MoN* on Mo(111)
functional: rev-vdW-DF2
minimum Mo-Mo bond length between adsorbate and surface: 2.49 Å
d_min(N–Mo), adsorbate N to surface Mo: 2.00 Å
Mo–N bond distance in the adsorbate: 1.91 Å

MoONCl2 adsorbed on the Mo/N-terminated (001) surface of β-Mo2N
functional: rev-vdW-DF2
minimum Mo-Mo bond length between adsorbate and surface: 2.72 Å
d_min(Cl–Mo), adsorbate Cl to surface Mo: 2.46 Å
d_min(N–Mo), adsorbate N to surface Mo: 1.96 Å
d_min(O–Mo), adsorbate O to surface Mo: 1.91 Å
longest Mo–Cl bond in the adsorbed species: 2.63 Å
Mo–N bond distance in the adsorbate: 1.78 Å